| Crystal | Space group | System | Method | Result | measured |
|---|---|---|---|---|---|
| cubic Hf3NTa | Pm-3m | - | DFT (r2SCAN) | lattice parameter along the a axis 4.440 Å; mass density 13.86 g/cm^3; average distance from each atom to its closest neighbor 2.404 Å | - |
| rhombohedral CrInO2 | R-3m | - | DFT (r2SCAN) | lattice parameter along the a axis 3.000 Å; c 19.50 Å; mass density 6.519 g/cm^3; average distance from each atom to its closest neighbor 2.062 Å; distance from indium to the closest atom in its first coordination shell 2.251 Å; largest In–ligand distance in the first coordination shell 2.251 Å | - |
| Cd3HgSe2Te2 | P3m1 | - | DFT (r2SCAN) | lattice parameter along the a axis 4.492 Å; c 14.70 Å; mass density 6.151 g/cm^3; average distance from each atom to its closest neighbor 2.712 Å | - |
| tetragonal Al2ZnZr | P4/mmm | - | DFT (r2SCAN) | lattice parameter along the a axis 4.077 Å; c 4.020 Å; mass density 5.232 g/cm^3; average distance from each atom to its closest neighbor 2.863 Å | - |
| tetragonal LaNbO4 | I4_1/a | +1.6% biaxial strain in the (001) plane | DFT (r2SCAN) | lattice parameter along the a axis 5.493 Å; c 11.47 Å; mass density 5.678 g/cm^3; average distance from each atom to its closest neighbor 1.977 Å; distance from niobium to the closest atom in its first coordination shell 1.872 Å; largest Nb–ligand distance in the first coordination shell 1.872 Å | unstrained LaNbO4 (monoclinic, C2/c): density 5.906 g/cm³ (powder, X-ray density, XRD unit cell) |
| Cr4Pd | Fmmm | - | DFT (PBEsol) | lattice parameter along the a axis 2.879 Å; b 4.103 Å; c 20.22 Å; mass density 8.743 g/cm^3; average distance from each atom to its closest neighbor 2.406 Å; average bond length from Pd to its 8 closest atoms 2.558 Å | - |
| hexagonal AlB2 | P6/mmm | - | DFT (r2SCAN) | lattice parameter along the a axis 2.994 Å; c 3.268 Å; mass density 3.182 g/cm^3; average distance from each atom to its closest neighbor 1.945 Å; average bond length from Al to its 12 closest atoms 2.378 Å | a = 3.006, c = 3.255 Å, density 3.19 g/cm³ (hexagonal, X-ray) |
| monoclinic Cd4S3SeTe2Zn2 | C2 | -1.5% biaxial strain in the (001) plane | hybrid DFT (HSE06) | lattice parameter along the a axis 5.903 Å; b 17.76 Å; c 6.104 Å; mass density 5.246 g/cm^3; average distance from each atom to its closest neighbor 2.524 Å; distance from selenium to the closest atom in its first coordination shell 2.506 Å | - |
| orthorhombic BaCu2HfSe4 | I222 | - | DFT (r2SCAN) | lattice parameter along the a axis 6.415 Å; b 7.863 Å; c 8.623 Å; mass density 5.794 g/cm^3; average distance from each atom to its closest neighbor 2.471 Å | - |
| 2H-Se2W | - | - | HSE06+D3 | lattice parameter along the a axis 3.266 Å; c 13.13 Å; mass density 9.357 g/cm^3; average distance from each atom to its closest neighbor 2.514 Å; distance from tungsten to the closest atom in its first coordination shell 2.514 Å; largest W–ligand distance in the first coordination shell 2.514 Å | a = 3.282, c = 12.937 Å (2H), density 9.2 g/cm³ |
| orthorhombic AgNiSi2Sr | F222 | - | DFT (r2SCAN) | lattice parameter along the a axis 6.035 Å; b 6.051 Å; c 9.968 Å; mass density 5.663 g/cm^3; average distance from each atom to its closest neighbor 2.625 Å; average bond length from Sr to its 16 closest atoms 3.271 Å | - |
| Au2Al | Cmc21 | - | DFT (r2SCAN) | lattice parameter along the a axis 3.377 Å; b 8.894 Å; c 6.883 Å; mass density 13.52 g/cm^3; average distance from each atom to its closest neighbor 2.657 Å | - |